Within linear response in r²SCAN, Li4CuGa3 in No. 115 is found to have an electron-phonon coupling λ of 0.34.
Within linear response in r²SCAN, HfTcB2 in No. 62 is found to have an electron-phonon coupling λ of 0.44.
Within linear response in r²SCAN, Zr8O2N3 in No. 12 is found to have an electron-phonon coupling λ of 0.56.
Within linear response in r²SCAN, ScO in No. 59 is found to have an electron-phonon coupling λ of 0.21.
Ti2GeSi in P21/m was studied in linear response in r²SCAN, where its electron-phonon coupling λ equals 0.12.
La2Pt4Al3 in Cmce was studied in linear response in r²SCAN, where its electron-phonon coupling λ equals 0.66.
Ti4CN in No. 14 was studied in linear response in r²SCAN, where its electron-phonon coupling λ equals 0.35.
Within linear response in r²SCAN, Rh2Ag in No. 164 is found to have an electron-phonon coupling λ of 0.33.
Cu3Zn2Al in No. 65 was studied in linear response in r²SCAN, where its electron-phonon coupling λ equals 0.27.
Within linear response in r²SCAN, YZr2Ru3 in No. 123 is found to have an electron-phonon coupling λ of 0.11.
Ti3Co3Ga in No. 63 was studied in linear response in r²SCAN, where its electron-phonon coupling λ equals 0.46.
Lu3CO2 in No. 15 was studied in linear response in r²SCAN, where its electron-phonon coupling λ equals 0.34.